| compound | space group | case | theory | density of states within about 0.2 eV of the Fermi energy [states/eV per atom] |
|---|---|---|---|---|
| intermetallic WIr<sub>3</sub> | - | (100)-oriented film, approximately 9 Å in thickness, {0001}-oriented in the parent hexagonal frame, rhodium in place of the outermost iridium | DFT (r2SCAN) | 0.934 |
| Pt4Ag | I4/m | (101) surface, 9.9 Å film | DFT (LDA) | 1.505 |